Simulation summary

HSE predicts that the (001) surface plane of Ag<sub>2</sub>La<sub>4</sub>O (I4/mmm) (15.1 Å film) has a DOS near E<sub>F</sub> (about ±0.2 eV) of 0.613 states/eV per atom.